DFT results

Fr3TeSe [No. 174] | DFT-PBEsol (remark: doubtful) | electron band mass: 0.40 m_0
BaHOAt [No. 12] | DFT (r2SCAN) | electron band mass: 0.30 m_0